When the 4H-Au(0001) surface (P63/mmc, No. 194) (film thickness 7.2 Å) is calculated with PBEsol, the surface energy is 0.95 J/m². Experimentally, Au (Fm-3m) has a mean surface energy of 1.39 J/m² (at the melting point).
When the orthorhombic ZnGeN2(100) surface (film thickness 11.0 Å) is calculated with optB88-vdW, the electron affinity is 4.76 eV.